Within r²SCAN+rVV10, wurtzite GaN with 16.7% Zn and 16.7% Si on the cation sublattice (unstressed, disorder represented by a single Ga32Zn8Si8N48 quasirandom cell) is found to have an effective coordination number around N of 3.7 and an average bond length of N of 1.901 Å.
cubic zinc-blende Ga0.75Sc0.25N with 33.3% of the cations substituted by Al (unstressed, disorder represented by a single Ga20Al16Sc12N48 quasirandom cell) was studied in r²SCAN+rVV10, where its effective coordination number around N equals 3.9 and its average bond length of N equals 1.958 Å.
wurtzite GaN with Zn on 8.33% of the cation sites and Ti on 8.33% of the cation sites ((0001) film at -2% biaxial strain, one quasi-random Ga40Zn4Ti4N48 cell) was studied in r²SCAN+rVV10, where its effective coordination number around N equals 4.0 and its average bond length of N equals 1.930 Å.
Mg/Ta co-doped zinc-blende GaN (33.3% Mg and 16.7% Ta, as fractions of cation sites) (unstressed, disorder represented by a single Ga24Mg16Ta8N48 quasirandom cell) was studied in r²SCAN+rVV10, where its effective coordination number around N equals 3.8 and its average bond length of N equals 1.982 Å.
Within r²SCAN+rVV10, wurtzite AlN with 16.7% Ca and 16.7% Si on the cation sublattice (film orientation (0001), -2% biaxial strain, Al32Ca8Si8N48 simulation cell, one quasi-random structure) is found to have an effective coordination number around N of 3.3 and an average bond length of N of 1.854 Å.
Within r²SCAN+rVV10, wurtzite GaN with 25% Mg and 8.33% Mo on the cation sublattice (unstressed, disorder represented by a single Ga32Mg12Mo4N48 quasirandom cell) is found to have an effective coordination number around N of 3.7 and an average bond length of N of 1.957 Å.
wurtzite-phase AlN in which 12.5% of the cations are replaced by magnesium and 12.5% by hafnium, with the substituents filling entire cation columns along the polar axis (variable-cell relaxation to zero stress, Al36Mg6Hf6N48 supercell) was studied in r²SCAN+rVV10, where its effective coordination number around N equals 3.9 and its average bond length of N equals 1.926 Å.
AlN in the flat-layer P6_3/mmc-type hexagonal structure (planarity imposed), with Ca on 8.33% and Si on 8.33% of cation sites (epitaxial constraint: wurtzite-phase (0001), biaxial strain -1%, single quasirandom configuration, Al40Ca4Si4N48) was studied in r²SCAN+rVV10, where its effective coordination number around N equals 3.2 and its average bond length of N equals 1.799 Å.
Within r²SCAN+rVV10, wurtzite GaN with 8.33% Sr and 8.33% Ge on the cation sublattice (unstressed, disorder represented by a single Ga40Sr4Ge4N48 quasirandom cell) is found to have an effective coordination number around N of 3.7 and an average bond length of N of 1.947 Å.
rock salt Al0.75Sc0.25N with Be on 6.25% of the cation sites and compensating vacancies on 2.08% of the N sites (stress-free, one quasi-random Al33Sc12Be3N47 cell) was studied in r²SCAN+rVV10, where its effective coordination number around N equals 5.5 and its average bond length of N equals 2.048 Å.
wurtzite Al0.67Sc0.33N with La on 8.33% of the cation sites ((0001) film at -1% biaxial strain, one quasi-random Al28Sc16La4N48 cell) was studied in r²SCAN+rVV10, where its effective coordination number around N equals 3.6 and its average bond length of N equals 1.963 Å.
Within r²SCAN+rVV10, wurtzite AlN with Zn on 37.5% of the cation sites and Mo on 12.5% of the cation sites (stress-free, one quasi-random Al24Zn18Mo6N48 cell) (remark: only r2SCAN+rVV10 found the lowest electronic state; an electronic state is unsure) is found to have an effective coordination number around N of 3.7 and an average bond length of N of 1.918 Å.
B1-phase Al0.83Sc0.17N with Y occupying 2.08% of cation sites (unstressed, disorder represented by a single Al39Sc8YN48 quasirandom cell) was studied in r²SCAN+rVV10, where its effective coordination number around N equals 5.8 and its average bond length of N equals 2.066 Å.
Zr-substituted wurtzite Al0.75Sc0.25N (cation-site fraction 6.25%) with compensating cation vacancies (cation-site fraction 2.08%) (film orientation (0001), 0% biaxial strain, Al32Sc12Zr3N48 simulation cell, one quasi-random structure) was studied in r²SCAN+rVV10, where its effective coordination number around N equals 3.7 and its average bond length of N equals 1.943 Å.
B1-phase Ga0.75Sc0.25N with In occupying 4.17% of cation sites (unstressed, disorder represented by a single Ga34Sc12In2N48 quasirandom cell) was studied in r²SCAN+rVV10, where its effective coordination number around N equals 5.9 and its average bond length of N equals 2.148 Å.
B1-phase Al0.83Sc0.17N with Lu occupying 4.17% of cation sites (unstressed, disorder represented by a single Al38Sc8Lu2N48 quasirandom cell) was studied in r²SCAN+rVV10, where its effective coordination number around N equals 5.8 and its average bond length of N equals 2.072 Å.
Within r²SCAN+rVV10, wurtzite AlN with Ca on 8.33% of the cation sites and Hf on 8.33% of the cation sites ((0001) film at -2% biaxial strain, one quasi-random Al40Ca4Hf4N48 cell) is found to have an effective coordination number around N of 3.7 and an average bond length of N of 1.900 Å.
Within r²SCAN+rVV10, Mg/Ti co-doped zinc-blende GaN (12.5% Mg and 12.5% Ti, as fractions of cation sites) (unstressed, disorder represented by a single Ga36Mg6Ti6N48 quasirandom cell) is found to have an effective coordination number around N of 3.9 and an average bond length of N of 1.954 Å.
antipolar orthorhombic ZrO2 (Pbca) with 3.12% of the cations replaced by Nb and 1.56% of the anions by N (unstressed, disorder represented by a single Zr31NbO63N quasirandom cell) was studied in r²SCAN+rVV10, where its effective coordination number around N equals 1.9 and its average bond length of N equals 1.934 Å.
Within r²SCAN+rVV10, zinc blende Al0.75Sc0.25N with Ga on 50% of the cation sites (stress-free, one quasi-random Ga24Sc12Al12N48 cell) is found to have an effective coordination number around N of 3.9 and an average bond length of N of 1.963 Å.
h-BN-like Al0.67Sc0.33N with 16.7% Ga substitution on the cation sublattice, layers constrained to be planar (epitaxial constraint: wurtzite-phase (0001), biaxial strain +3%, single quasirandom configuration, Al24Sc16Ga8N48) was studied in r²SCAN+rVV10, where its effective coordination number around N equals 4.1 and its average bond length of N equals 1.984 Å.
Within r²SCAN+rVV10, (Mg, O)-codoped Al0.67Sc0.33N in the layered hexagonal structure (buckling fixed at zero, 8.33% cation and 8.33% anion substitution, respectively) (unstressed, disorder represented by a single Al28Sc16Mg4N44O4 quasirandom cell) is found to have an effective coordination number around N of 4.6, an average bond length of N of 2.016 Å, an effective coordination number around O of 4.4 and an average bond length of O of 2.075 Å.
wurtzite AlN with 8.33% Mg and 8.33% Zr on the cation sublattice (film orientation (0001), -1% biaxial strain, Al40Mg4Zr4N48 simulation cell, one quasi-random structure) was studied in r²SCAN+rVV10, where its effective coordination number around N equals 3.9 and its average bond length of N equals 1.906 Å.
rs-Al0.75Sc0.25N doped with 2.08 cation% Mg and 2.08 anion% O (unstressed, disorder represented by a single Al35Sc12MgN47O quasirandom cell) was studied in r²SCAN+rVV10, where its effective coordination number around N equals 5.8, its average bond length of N equals 2.075 Å, its effective coordination number around O equals 5.8 and its average bond length of O equals 2.146 Å.
Within r²SCAN+rVV10, wurtzite AlN with 16.7% Zn and 16.7% Ti on the cation sublattice (film orientation (0001), -2% biaxial strain, Al32Zn8Ti8N48 simulation cell, one quasi-random structure) is found to have an effective coordination number around N of 3.9 and an average bond length of N of 1.895 Å.
GaN in the flat-layer P6_3/mmc-type hexagonal structure (planarity imposed), with Ca on 8.33% and Zr on 8.33% of cation sites (unstressed, disorder represented by a single Ga40Ca4Zr4N48 quasirandom cell) was studied in r²SCAN+rVV10, where its effective coordination number around N equals 3.6 and its average bond length of N equals 1.989 Å.
layered hexagonal (held flat) GaN with Ca on 16.7% of the cation sites and Ge on 16.7% of the cation sites (stress-free, one quasi-random Ga32Ca8Ge8N48 cell) was studied in r²SCAN+rVV10, where its effective coordination number around N equals 3.6 and its average bond length of N equals 1.983 Å.
Within r²SCAN+rVV10, wurtzite GaN with 8.33% Li and 8.33% P on the cation sublattice (unstressed, disorder represented by a single Ga40Li4P4N48 quasirandom cell) is found to have an effective coordination number around N of 3.5 and an average bond length of N of 1.882 Å.
zinc blende Al0.75Sc0.25N doped with Hf on 12.5% of cation sites, charge-compensated by cation vacancies on 4.17% of cation sites (unstressed, disorder represented by a single Al28Sc12Hf6N48 quasirandom cell) was studied in r²SCAN+rVV10, where its effective coordination number around N equals 3.7 and its average bond length of N equals 1.958 Å.
Within r²SCAN+rVV10, layered hexagonal (held flat) AlN with Zn on 6.25% of the cation sites and W on 2.08% of the cation sites (stress-free, one quasi-random Al44Zn3WN48 cell) is found to have an effective coordination number around N of 4.6 and an average bond length of N of 1.949 Å.
Within r²SCAN+rVV10, zinc blende Al0.67Sc0.33N with Be on 8.33% of the cation sites and O on 8.33% of the anion sites (stress-free, one quasi-random Al28Sc16Be4N44O4 cell) is found to have an effective coordination number around N of 3.7, an average bond length of N of 1.924 Å, an effective coordination number around O of 2.5 and an average bond length of O of 1.816 Å.
gadolinium-doped wurtzite Al0.67Sc0.33N (8.33% of cation sites) (unstressed, disorder represented by a single Al28Sc16Gd4N48 quasirandom cell) was studied in r²SCAN+rVV10, where its effective coordination number around N equals 3.7 and its average bond length of N equals 1.971 Å.